First-principles data

beryllium telluride (BeTe) (F-43m), pure shear stress on the (111) plane in the [11-2] direction by r2SCAN (remark: on a k-mesh that may miss the band edges) => calculated band-gap energy under 0% shear deformation 2.38 eV, calculated band-gap energy under 1.4% shear deformation 2.28 eV, calculated band-gap energy under 3.5% shear deformation 2.13 eV, calculated band-gap energy under 7% shear deformation 1.89 eV, calculated band-gap energy under 10.5% shear deformation 1.65 eV, calculated band-gap energy under 14% shear deformation 1.43 eV
clean α-Al₂O₃(0001) slab, F atom (bonded to C; F-C 1.38 Å; one of 2 alike) of intact adsorbed hexafluorobutadiene, adsorption density 0.73 nm⁻² by HSE06 ΔSCF on r2SCAN+rVV10 geometries (remark: not checked against measurements) => EB(F 1s) minus EB of F bonded to C in gaseous C₄F₆ (F–C 1.31 Å) -3.77 eV
SiH2 adsorbed on Ru/Si-terminated CsCl-type RuSi(110) precovered with 14.4 Si per nm², 0.97 nm² cell by rev-vdW-DF2 (remark: the surface itself rearranges) => q_Bader(ads) 0.09 e, adsorption-induced work function change -0.05 eV, highest harmonic wavenumber of the adsorbate 2138 cm-1
hexagonal La2O3 (P-3m1), Al on La's site next to Y on La's site, charge +1, spin 1/2, about C1 symmetry, nucleus: O with 1 Y at 2.30 Å, 3 La at 2.41 to 2.50 Å and 1 O at 2.47 Å, 2.47 Å from the atom with the most spin by DD-PBE0 on HSE06 geometries (remark: a lower, rearranged state exists) => isotropic ¹⁷O hyperfine constant A_iso -34.5 MHz, anisotropic ¹⁷O hyperfine coupling constant b (A∥ = a + 2b) -34.5 MHz, ¹⁷O quadrupole coupling constant -3.65 MHz, net spin within the atom's Voronoi cell 0.210 electrons
reaction Ir(MeCp)(cod)* → Ir(cyclo[C(CH2)CHCHCHCH])(cod)* + H* on Ir(211) precovered with 7.7 O per nm², 1.82 nm² cell, cod: 1,5-cyclooctadiene by harmonic transition-state theory on RPBE//rev-vdW-DF2 (remark: may be too fast, as any rise to the separated fragments isn't counted) => log10 of the reactive uptake coefficient at 300 °C, excluding site blocking by the layer -30.2
Mo₃Al intermetallic (Pm-3n), Ta solute, rich limits from the elemental reference phases or the onset of spontaneous vacancy formation, neglecting secondary compound phases by RPBE on r2SCAN geometries (remark: the same calculation in r2SCAN missed its lab check; this route is in doubt) => equilibrium activation energy Q for diffusion via Mo vacancies in the Mo-rich limit, measured from its lowest-energy site 6.35 eV, equilibrium Ea for Mo-vacancy-assisted diffusion from the ground-state site, Al-rich 6.04 eV
silicon-I, Ni-S pair (Niᵢ–S_Si), charge +1, spin 1/2, about C1 symmetry, nucleus: S with 1 Ni at 2.22 Å and 3 Si at 2.29 to 2.49 Å, part of the defect, 2.22 Å from the atom with the most spin by HSE06 => ³³S NQCC 20.0 MHz, EFG asymmetry parameter η 0.07, net spin within the atom's Voronoi cell 0.062 electrons, integrated s spin density inside the atomic PAW sphere 0.031 electrons, local p-channel spin population (PAW-sphere projection) 0.017 electrons, atomic d spin population ρd (PAW sphere) 0.001 electrons
NH₃-promoted aqueous-phase hydrolysis of the Si-N linkage in the Si(CH₃)(OH)₂-NHSiH₃ cluster representing SiCN, 3 extra explicit H2O, [etchant] = 1 M, associative pathway by ωB97M-V/C-PCM//B3LYP-D4 (remark: this method missed its lab check; in ωB97M-V/SMD it lies below a neighboring minimum, so is no barrier from that side) => relative Gibbs energy of TS3 (Si-N scission, 25 °C, separated reactants = 0) 45.4 kJ/mol
Al(CH₂CHCH₂)(ads) → Al(ads) + CH₂CHCH₂(ads) on Ni₂Al₃(10-11), Al termination by RPBE//rev-vdW-DF2 (remark: this method puts whole depositions too far uphill) => ΔrE for separately adsorbed species -0.65 eV
BN (F-43m), S on N's site next to a vacancy of B, charge -1, spin 1/2, about C3v symmetry, nucleus: B with 3 N at 1.54 to 1.57 Å and 1 S at 1.84 Å, 1.84 Å from the atom with the most spin, mean of 3 alike by r2SCAN on HSE06 geometries => boron-11 quadrupole coupling constant (QCC) -0.31 MHz, net spin within the atom's Voronoi cell 0.012 electrons
bare GaN(10-10), C atom (in C6H16NSi; bonded to 3 H and C; C-C 1.54 Å; one of 3 alike) of reacted SiH3(NiPr2) (split into C6H16NSi (on Ga and N) and H (on Ga)), coverage 1.01 per nm² by PBEsol ΔSCF on r2SCAN+rVV10 geometries (remark: its lab check passed, but had no case like this; other products may be lower) => C 1s BE (vs. E_vac of the adsorbate-free surface, one-point calibration to experiment) 290.48 eV
O diffusion along the Σ5 (001) twist grain boundary in bcc Mo by RPBE (remark: the same calculation in r2SCAN missed its lab check; the path in the bulk is nearly flat, and its top is unsure) => minimum activation energy over directions, referenced to bulk diffusion 0.78 eV, activation energy in the easiest direction minus the bulk value, plus the segregation energy -1.61 eV
amorphous GaZnO_x (Ga/Zn = 5/1), Ga atom (bonded to 5 O; to 4 O without the defect; 3.23 Å from the defect) at interstitial H (charge -1; as a hydroxyl; nearest metals Ga at 2.4 Å, Ga at 2.6 Å, Ga at 2.7 Å, Zn at 3.0 Å and Ga at 3.2 Å) by r2SCAN (remark: not checked against measurements; a learned potential made the glass; metals trap two of the electrons; without the cell's charged background, about 0.2 eV higher per unit of positive charge; with the core hole its sign may differ) => Ga 1s BE shift (initial state only) vs. mean Ga BE of the defect-free film -0.37 eV, ΔEB(Ga 1s, initial state) with respect to the same site in the defect-free cell -0.23 eV
H₂/Si-terminated TaSi₂(10-12) with an Cl precoverage of 9.2 nm⁻², slab area 1.53 × 10⁻¹⁴ cm² per cell by RPBE//rev-vdW-DF2 (remark: the same calculation in rev-vdW-DF2 missed its lab check on clean surfaces; the surface itself rearranges; the layer rearranges into a lower form than its reference; may include a further rebuilding of the surface; the layer is metastable) => adsorption energy E_ads (negative = bound) 0.01 eV, change in adsorption energy relative to the clean surface (positive = weaker binding) 0.00 eV
Si–N bond cleavage in Si(CH₃)₂(NH₂)-NHSiH₃ (SiCN cluster model) by HF₂⁻ and NH₄⁺ in aqueous solution, 3 additional explicit water molecules, 1 M preassociated etchant, associative pathway by ωB97M-V/SMD//B3LYP-D4 (remark: this method missed its lab check; in ωB97M-V/SMD it lies below a neighboring minimum, so is no barrier from that side) => ΔG(separated reactants → TS2) at 25 °C (H transfer) 7.0 kJ/mol
lanthanum disilicide (LaSi₂) (I4₁/amd), atomic site-swapping disorder, degree of long-range order η = 0.74, 1 for perfect order, 0 for a random alloy by r2SCAN on PBEsol geometries (remark: from only two cells; the lattice partly rebuilt itself on relaxing; a cell changed shape, which a film might not allow; not fully relaxed) => approximate percentage of the projected density of states at EF on La atoms 60 %, approximate percentage of the projected density of states at EF on Si atoms 40 %
bare β-Si3N4(0001), reaction Ti(NMe2)4 → Ti(NMe2)3* + NMe2* (dissociative adsorption), simulation box cross-sectional area: 1.50 nm2 by r2SCAN+rVV10 (remark: charges from the smooth valence density) => net Bader charge of the reacting Si at the TS 3.05 e, net Bader charge of the reacting Ti at the TS 2.01 e
the gas-phase silylation Mo(N(CH3)2)4 + Si2H6 → Mo(N(CH3)2)3(SiH3) + SiH3N(CH3)2 by ωB97X-D3(BJ) => ΔS‡(298 K, 1 bar) relative to separated reactants on the singlet surface -211.1 J/(mol K), vibrational zero-point component of Δ‡H on the singlet PES referenced to the separated reactants 16.8 kJ/mol
Ge₄Se₃S (P-1), In incorporated on the Ge sublattice, ordered alloy, host site 2i (neighbors: 1 × S, 2 × Se, ⟨d⟩ = 2.53 Å) by HSE06 => nearest-neighbor In-S distance (charge state +1) 2.55 Å, Δr(In) from the lattice site, q = +1 0.12 Å, nearest-neighbor In-S distance (charge state 0) 2.63 Å, Δr(In) from the lattice site, q = 0 0.19 Å, nearest-neighbor In-S distance (charge state -1) 2.78 Å, Δr(In) from the lattice site, q = -1 0.35 Å
6-layer stack of MoS₂ in AbA BcB CaC AbA BcB AbA stacking, site letters run upward through the stack, cations lowercase and anions uppercase by r2SCAN+rVV10 (remark: not checked against measurements) => proportion of the conduction-band-edge state localised in layer 5 from the bottom 0.00 %, proportion of the conduction-band-edge state localised in layer 6 from the bottom 0.00 %
amorphous Ga-Zn oxide (Ga:Zn = 1:1), O atom (bonded to 2 Ga and 1 Zn; 2.86 Å from the defect) at an O vacancy holding one H (charge -1; as H on metal; the missing O was bonded to 2 Ga and 1 Zn; nearest metals Ga at 1.2 Å, Ga at 1.8 Å, Zn at 2.1 Å, Ga at 3.4 Å and Ga at 3.7 Å) by HSE06 on r2SCAN geometries (remark: such values missed their lab check; a learned potential made the glass; metals trap two of the electrons) => C_Q(¹⁷O) 5.30 MHz
gaseous Mn(SiH3)(CO)3, name: tricarbonyl(silyl)manganese by ωB97M-V//ωB97X-D3(BJ) (remark: not checked against measurements; a ground state's spin is unsure; spin-contaminated) => adiabatic electron affinity Eea 1.84 eV
gaseous Fe(CO)2(NO), name: dicarbonyl(nitrosyl)iron by CCSD(T)//ωB97X-D3(BJ) (remark: not checked against measurements; a ground state's spin is unsure) => adiabatic electron affinity Eea 1.84 eV, negative-ion vertical detachment energy 2.10 eV
wurtzite Al₀.₆₇Sc₀.₃₃N(0001) capacitor with short-circuited W(110) electrodes, 8 cation planes thick, ordered alloy with zigzag chains of the rarer cation, bcc W strained to fit the film, abrupt single-domain model, with 1 N added for each outermost cation at its top interface, polarized away from the top interface, at the interface that the polarization points toward by r2SCAN+rVV10 (remark: not checked against measurements; an electrode reconstructed) => interfacial N–W contact density (N in the film, W in the electrode) 1.2 per nm², minimum distance between N in the film and W in the electrode 2.55 Å, mean interfacial bond length between film N and electrode W 2.55 Å, interfacial Al–W contact density (Al in the film, W in the electrode) 19.3 per nm², minimum distance between Al in the film and W in the electrode 2.74 Å, mean interfacial bond length between film Al and electrode W 3.02 Å